First-principles data

Calculations on the surface reaction SiH2I2(ads) → SiH2I(ads) + I(ads) on C49-TiSi2(021) with Si termination (lattice parameters a < c < b) with RPBE//rev-vdW-DF2 (remark: not checked against measurements) yield a reaction energy (each species adsorbed separately) of -1.18 eV. Calculations on an O atom (bonded to 2 Ga and 1 Zn; 2.79 Å from the defect) at an O vacancy holding one H (charge -1; as H on metal; the missing O was bonded to 1 In, 2 Ga and 1 Zn; nearest metals Ga at 1.8 Å, In at 2.5 Å, Ga at 2.5 Å, Zn at 2.7 Å and Zn at 2.9 Å) in low-density amorphous structure of InGaZnO4 at 5.53 grams per cubic centimetre with LAK on r²SCAN geometries (remark: such values missed their lab check; a learned potential made the glass; it may ionize in a larger cell; metals trap two of the electrons, and in HSE06 such forms are almost never as stable as charge +1; includes a lasting rearrangement of the glass) yield a quadrupole coupling C_Q of ¹⁷O of 5.55 MHz. With transition-state theory on ωB97M-V//r²SCAN+rVV10 with a CCSD(T) cluster correction, we obtain for the reaction PH3(g) + H* → PH2* + H2(g) (exchange with a surface group; the two bonds swap partners) at a surface Si atom on strained Si(001)-2x1:H (+3.0% in-plane, negative for compression) (A = 2.51 nm² per surface cell) (remark: not checked against measurements) a log10 of the rate of crossing the barrier in s⁻¹ (from the gas at 1 Torr, per free site, 400 °C) of -14.1, a log10 of the rate of crossing the barrier in s⁻¹ (from the gas at 1 Torr, per free site, 600 °C) of -10.1, a log10 of the rate of crossing the barrier in s⁻¹ (from the gas at 1 Torr, per free site, 800 °C) of -7.6, a log10 of the rate of crossing the barrier in s⁻¹ (from the gas at 1 Torr, per free site, 1000 °C) of -5.8, a log10 of the rate constant of crossing the barrier in s⁻¹ (from the adsorbed state, 400 °C) of -6.8 and a log10 of the rate constant of crossing the barrier in s⁻¹ (from the adsorbed state, 600 °C) of -2.5. With r²SCAN with semicore states, we obtain for an O atom (bonded to 1 In, 1 Ga and 2 Zn at 1.85 to 2.18 Å) in amorphous multicomponent oxide with In, Ga and Zn cations in a mole ratio of 1:2:1 (pristine, quenched model 4) (remark: such values missed their lab check; a learned potential made the glass) a quadrupole coupling C_Q of ¹⁷O of -1.86 MHz. With rev-vdW-DF2, we obtain for cyclo[CCHCHCHCH] adsorbed on Rh(111) precovered with 4.0 CO per nm² (1.01 nm² cell) (remark: this method missed its lab check on clean surfaces) a formation energy (against CH4(g) and H2(g)) of 4.64 eV and a change in adsorption energy from the clean surface (positive if weaker) of -0.16 eV. Calculations on the conversion of aqueous [Pt(H2O)4]²⁺ to [Pt(C6H5N3)(OH)(H2O)2]⁺ by uptake of C6H4N3⁻ and loss of H2O (ligand, in any protonation state: benzotriazole) with PBE0-D3(BJ)/SMD//B3LYP-D4 with 12 explicit outer waters (remark: the same calculation in ωB97M-V/SMD missed its lab check; the method's mean absolute error on like measurements is 2.2 log units) yield a log10 of the binding constant at 25 °C of 15.3. Calculations on substitutional chlorine on the arsenic site (ClAs) in gallium monoarsenide with HSE06 yield a distance from the Cl atom to its nearest neighbour, Ga (charge 0) of 2.43 Å and a displacement of the Cl atom from the lattice site (charge 0) of 0.87 Å. Calculations on the reaction O-H* + Ru(tmm)(CO)3 → O-Ru(CO)3(tmm·H)* (Ru(tmm)(CO)3 = tricarbonyl(trimethylenemethane)ruthenium) at a full inhibitor layer of benzoic acid (bound by PhCOOH + OH* → C7H5O2* + H2O; 0.7 per nm²) on methyl-terminated amorphous SiO2 with residual OH (2.8 Si-CH3 and 1.4 OH per nm²), a model of SiOCH (10 Pa gas pressure, 1.45 nm² cell) with transition-state theory on r²SCAN+rVV10 (remark: not checked against measurements; one patch of a glass that a learned potential made; the product can fall back, so it assumes a further step that takes 1 s; the slab may have a lower form; with estimated vibrations) yield a log10 of the net rate per site in s⁻¹, ignoring competing reactions (150 °C) of -19.7, a log10 of the net rate per site in s⁻¹, ignoring competing reactions (250 °C) of -18.6 and a log10 of the net rate per site in s⁻¹, ignoring competing reactions (350 °C) of -17.8. With RPBE on rescaled r²SCAN geometries, we obtain for an interstitial hydrogen atom (H_i) in osmium in P6_3/mmc (most favorable position, H 6-fold coordinated by Os, with respect to H in gaseous H2) a solution energy (without zero-point energy) of 1.03 eV and a solution energy (with zero-point energy from r2SCAN) of 1.06 eV. With PW6B95-D3(BJ)//ωB97X-D3(BJ), we obtain for the gas-phase Al(CH3)2Cl + Si2H6 silylation product complex before separation into Al(SiH3)(CH3)Cl and SiH3CH3 (singlet spin state) (remark: not checked against measurements) an enthalpy at 298 K relative to the separated reactants of -28.3 kJ/mol. With RPBE, we obtain for the Y vacancy on the Y-terminated (010) surface of CrB-type YSi (bulk-truncated surface, most stable termination) (remark: not checked against measurements; uses lower magnetic states in which it wasn't relaxed; this ideal face wouldn't be stable in equilibrium) an effective formation energy (against the bulk, stoichiometric crystal at 300 °C) of 0.54 eV. With rev-vdW-DF2//r²SCAN+rVV10, we obtain for the reaction Hf(NMe2)4 → HfC8H24N4(H)* (in which the surface's O-H bond parts, with what it took from the surface in brackets; Hf(NMe2)4 = tetrakis(dimethylamido)hafnium) at a full inhibitor layer of 2,2,6,6-tetramethyl-3,5-heptanedione (enol) (bound by Hthd + OH* → C11H19O2* + H2O; 1.7 per nm²) on amorphous HfO2 surface bearing 6.7 OH groups per nm² (A = 1.19 nm² per cell) (remark: not checked against measurements; one patch of a glass that a learned potential made) a transition-state energy (relative to the separated reactants) of 1.21 eV, an activation barrier (from the adsorbed state) of 1.78 eV, a shift of the transition-state energy by the inhibitor (inhibited less uninhibited surface, each at its best site) of 3.09 eV and a reaction energy (from the separated reactants to the adsorbed products) of -0.36 eV.